Computed values

compound & symmetry & system & theory & remark & highest optical phonon frequency at Γ [cm⁻¹] \\
\hline
In2Ga4P3Sb3 & P3m1 & - & PBEsol & without LO-TO splitting & 344 \\
Ni$_{5}$Co & P$\bar{6}$2m & at the lattice parameters of CoPd$_{5}$ & EAM (force field) & without LO-TO splitting & 140 \\
Hg$_{4}$BeTe$_{5}$ & I$\bar{4}$ & - & PET-OMAD-S+D3(BJ) (machine-learned potential) & without LO-TO splitting & 450 \\
BiSc$_{2}$NaO$_{6}$ & R3 & - & SevenNet-0 (machine-learned potential) & without LO-TO splitting & 608 \\
Al3InS6 & R3 & - & r2SCAN & without LO-TO splitting & 390 \\
In4Al3P6Sb & Cm & +1.5% shear strain between [001] and [010] & PBEsol & without LO-TO splitting & 426 \\
B$_{4}$PAsSb$_{2}$ & R3m & - & HSE06 & without LO-TO splitting & 779 \\
Ni$_{2}$Ge & P6$_{3}$/mmc & - & PET-OMat-S (machine-learned potential) & without LO-TO splitting & 292 \\
Zn$_{3}$Cd$_{2}$S$_{2}$Se$_{3}$ & R3m & (11$\bar{2}$0) in-plane biaxial strain of +2%, no out-of-plane cell relaxation & Stillinger-Weber (force field) & without LO-TO splitting & 413 \\
InGeTe$_{2}$ & R$\bar{3}$m & +1% uniaxial strain parallel to [1$\bar{1}$00] & PBEsol & without LO-TO splitting & 146 \\
CuPt$_{2}$Rh & Pmmm & - & PBEsol & without LO-TO splitting & 223 \\
SrMgPtGe2 & I-4m2 & +2.25% biaxial strain in the (001) plane & r2SCAN & without LO-TO splitting & 282 \\